Computed values

F trapped at a vacancy in W in Im-3m (F next to 5 W) was studied in DFT (r2SCAN), where its shortest fluorine-tungsten distance equals 2.21 Å and its distance from F to the nearest ideal W lattice site (vacant) equals 1.03 Å.